With DD-PBE0, we obtain for As substituting for Si at the Σ9 (221)[1-10] symmetric tilt grain boundary in diamond-cubic Si (charge +1, one solute atom per 1.33 nm²) (remark: not checked against measurements; no finite-size charge correction) an E_seg at the most favorable segregation site, relative to a substitutional site in bulk Si (negative if bound) of -0.12 eV.